DFT results

Task: estimate the r2SCAN+rVV10 result for one He atom in amorphous sp² network of BN (single-cell bottleneck in a ring containing 7 boron and 7 nitrogen atoms, center-to-nearest-atom distance 1.7 Å in the pristine glass, closest approach 2.19 Å between He and N, evaluated at the transition state) (remark: the glass is a bond-switching model).
Answer: Bader charge of He -0.04 e, largest displacement of an atom of the glass 0.50 Å and strain energy of the glass 0.45 eV